Simulation summary

SiO₂ on (001)-oriented Si (structure model 3), Si dangling bond (backed by three Si, a centre of the Pb family) near the interface, 0.9 Å into Si from interface 1, EF = E_VBM(Si), H₂ molecule reference; HISS (remark: one site in one model; not checked against measurements); formation energy relative to the H-passivated site (q = +1) 1.16 eV; formation energy relative to the H-passivated site (q = 0) 1.24 eV; formation energy relative to the H-passivated site (q = -1) 2.43 eV